Simulation summary

Sn5C (P3m1) was studied in PET-OMat-S (machine-learned potential) (remark: without LO-TO splitting), where its top zone-centre optical mode equals 481 cm^-1.
Mg6SeTe5 (R3) was studied in DFT (r2SCAN) (remark: without LO-TO splitting), where its top zone-centre optical mode equals 279 cm^-1.